DFT results

HfZrO4 (Pc), W on Hf's site next to interstitial H, polar orthorhombic phase, Hf and Zr in alternate (001) planes, charge 0, spin 1/2, about C1 symmetry, nucleus: H with 1 W at 1.65 Å and 1 Zr at 2.39 Å, part of the defect, 1.65 Å from the atom with the most spin | r2SCAN on HSE06 geometries | isotropic ¹H hyperfine coupling a -61.1 MHz | axial ¹H hyperfine coupling b (A∥ = a + 2b) 9.68 MHz | net spin on the atom (in its Voronoi cell) -0.014 electrons
beta-Ga2O3, (H_i–Ca_Ga) defect complex, charge +1, spin 1/2, on the Ga site with 6 O at a mean 2.00 Å, about C1 symmetry, nucleus: H with 1 O at 1.00 Å, part of the defect, 4.24 Å from the atom with the most spin | DD-PBE0 on HSE06 geometries | isotropic ¹H hyperfine coupling a -0.02 MHz | axial ¹H hyperfine coupling b (A∥ = a + 2b) 0.89 MHz | net spin on the atom (in its Voronoi cell) 0.000 electrons
HfO2 (Pca21), Si on Hf's site next to interstitial H, charge 0, spin 1/2, about C1 symmetry, nucleus: H with 1 O at 1.00 Å and 1 Hf at 2.57 Å, part of the defect, 1.88 Å from the atom with the most spin | r2SCAN on HSE06 geometries (remark: this charge is never the stable one; the electron may be partly the host's own) | isotropic ¹H hyperfine coupling a 5.57 MHz | axial ¹H hyperfine coupling b (A∥ = a + 2b) 36.7 MHz | net spin on the atom (in its Voronoi cell) 0.219 electrons
wurtzite AlN (P63mc), Ti on Al's site next to interstitial H, charge -1, spin 1/2, about Cs symmetry, nucleus: H with 1 Ti at 1.73 Å and 2 Al at 1.79 Å, part of the defect, 1.73 Å from the atom with the most spin | DD-PBE0 on HSE06 geometries | isotropic ¹H hyperfine coupling a -22.5 MHz | axial ¹H hyperfine coupling b (A∥ = a + 2b) 12.4 MHz | net spin on the atom (in its Voronoi cell) 0.040 electrons